{"compound": "amorphous Al2O3 with 7.2×10¹⁴ OH/cm²", "system": "reaction O-[C2H6ClSi]* + MoCl5 → O-MoCl4* + [C2H6ClSi]Cl at a full inhibitor layer of dichlorodimethylsilane (bound by SiMe2Cl2 + H* → SiC2H6Cl* + HCl; 3.6 per nm²), less one molecule per cell,, supercell area 1.11 nm², p_gas = 10 Pa", "method": "transition-state theory on rev-vdW-DF2//r²SCAN+rVV10", "remark": "not checked against measurements; an unconfirmed saddle; one patch of a glass that a learned potential made; the separated products may be too high; the slab has a lower form; with estimated vibrations", "log10 of net reaction events per site per second at 250 °C, disregarding competing reactions": -11.1, "log10 of net reaction events per site per second at 400 °C, disregarding competing reactions": -9.2, "log10 of net reaction events per site per second at 550 °C, disregarding competing reactions": -7.9}
{"compound": "hydroxylated monoclinic ZrO2(-111), with 4.5 bridging OH per nm²", "system": "reaction O-H* + MoO2Cl2 → O-MoOCl2(OH)*, 1.33 nm² cell, gas at 10 Pa", "method": "transition-state theory on r²SCAN+rVV10", "remark": "this method missed its lab check on sticking probabilities; includes a rearrangement of the surface; the product can fall back, so it assumes a further step that takes 1 s; with estimated vibrations", "log10 of net reaction events per site per second at 150 °C, disregarding competing reactions": -1.6, "log10 of net reaction events per site per second at 250 °C, disregarding competing reactions": -1.1, "log10 of net reaction events per site per second at 350 °C, disregarding competing reactions": -1.1, "log10 of net reaction events per site per second at 450 °C, disregarding competing reactions": -1.1}
{"compound": "TiN(111) with NH adsorbed at full coverage in the would-be N positions of the next layer", "system": "reaction N-H* + MoCl5 → N-MoCl4* + HCl, supercell area 0.93 nm², p_gas = 10 Pa", "method": "transition-state theory on optB88-vdW//r²SCAN+rVV10", "remark": "r2SCAN+rVV10 missed its lab check on sticking probabilities; a lower path may exist; crowded by its periodic images; the adsorbed molecule is an ion", "log10 of net reaction events per site per second at 150 °C, disregarding competing reactions": -5.5, "log10 of net reaction events per site per second at 250 °C, disregarding competing reactions": -2.2, "log10 of net reaction events per site per second at 350 °C, disregarding competing reactions": 0.1, "log10 of net reaction events per site per second at 450 °C, disregarding competing reactions": 1.7}
{"compound": "amorphous WO3 with 4.1 OH per nm² (a model of tungsten's native oxide)", "system": "reaction BuPO3H2 → PC4H11O3(H)* (in which the surface's O-H bond parts, with what it took from the surface in brackets; BuPO3H2 = butylphosphonic acid), 1.46 nm² cell, gas at 10 Pa", "method": "transition-state theory on rev-vdW-DF2//r²SCAN+rVV10", "remark": "this method missed its lab check on sticking probabilities; no saddle was found; one patch of a glass that a learned potential made; the product can fall back, so it assumes a further step that takes 1 s", "log10 of net reaction events per site per second at 150 °C, disregarding competing reactions": 2.0, "log10 of net reaction events per site per second at 250 °C, disregarding competing reactions": -1.6, "log10 of net reaction events per site per second at 350 °C, disregarding competing reactions": -4.0, "log10 of net reaction events per site per second at 450 °C, disregarding competing reactions": -5.8}
{"compound": "bare copper(111)", "system": "reaction Ru(EtCp)2 → C14H17Ru* + H* (by C-H scission; Ru(EtCp)2 = bis(ethylcyclopentadienyl)ruthenium) at a full inhibitor layer of 3-hexyne (bound by hexyne → C6H9* + ½ H2; 2.7 per nm²), supercell area 1.48 nm², p_gas = 10 Pa", "method": "transition-state theory on rev-vdW-DF2//r²SCAN+rVV10", "remark": "not checked against measurements; an unconfirmed saddle; assumes that the H is carried off; the inhibitors move aside, over an unknown barrier; with estimated vibrations", "log10 of net reaction events per site per second at 150 °C, disregarding competing reactions": -14.5, "log10 of net reaction events per site per second at 250 °C, disregarding competing reactions": -11.8, "log10 of net reaction events per site per second at 350 °C, disregarding competing reactions": -10.0}
{"compound": "methylated amorphous SiO2 as a model for SiOCH, with 2.8 Si–CH3 nm⁻² and 1.4 OH nm⁻²", "system": "reaction [C4H12NSi]* + Ru(PhEt)(Et-chd) → [C4H12NSi]Ru(PhEt)* + Et-chd (Ru(PhEt)(Et-chd) = (1-ethyl-1,4-cyclohexadiene)(ethylbenzene)ruthenium) at a full inhibitor layer of bis(dimethylamino)dimethylsilane (bound by SiMe2(NMe2)2 + H* → SiC4H12N* + C2H7N; 0.7 per nm²), supercell area 1.45 nm², p_gas = 10 Pa", "method": "transition-state theory on r²SCAN+rVV10", "remark": "not checked against measurements; from a constrained structure, not a true saddle; one patch of a glass that a learned potential made; other bonds change too; the slab may have a lower form; with estimated vibrations", "log10 of net reaction events per site per second at 150 °C, disregarding competing reactions": -29.1, "log10 of net reaction events per site per second at 250 °C, disregarding competing reactions": -24.0, "log10 of net reaction events per site per second at 350 °C, disregarding competing reactions": -20.6}
{"compound": "amorphous HfO2 with 6.7×10¹⁴ OH/cm²", "system": "reaction O-H* + Hf(NMe2)4 → O-Hf(NMe2)3* + HNMe2 (Hf(NMe2)4 = tetrakis(dimethylamido)hafnium) at a full inhibitor layer of butylamine (bound by BuNH2 + OH* → C4H10N* + H2O; 4.2 per nm²), supercell area 1.19 nm², p_gas = 10 Pa", "method": "transition-state theory on optB88-vdW//r²SCAN+rVV10", "remark": "not checked against measurements; a surface atom is drawn up, over an unknown barrier; an unconfirmed saddle; one patch of a glass that a learned potential made; with estimated vibrations", "log10 of net reaction events per site per second at 150 °C, disregarding competing reactions": -22.7, "log10 of net reaction events per site per second at 250 °C, disregarding competing reactions": -19.4, "log10 of net reaction events per site per second at 350 °C, disregarding competing reactions": -17.1}
{"compound": "bare platinum(111)", "system": "reaction Ru(tmm)(CO)3 → Ru(tmm)(CO)2* + CO* (Ru(tmm)(CO)3 = tricarbonyl(trimethylenemethane)ruthenium) at a full inhibitor layer of bis(dimethylamino)dimethylsilane (bound by SiMe2(NMe2)2 → SiC6H17N2* + ½ H2; 1.2 per nm²), supercell area 1.67 nm², p_gas = 10 Pa", "method": "transition-state theory on optB88-vdW//r²SCAN+rVV10", "remark": "not checked against measurements; with estimated vibrations", "log10 of net reaction events per site per second at 150 °C, disregarding competing reactions": 4.2, "log10 of net reaction events per site per second at 250 °C, disregarding competing reactions": 4.2, "log10 of net reaction events per site per second at 350 °C, disregarding competing reactions": 4.1}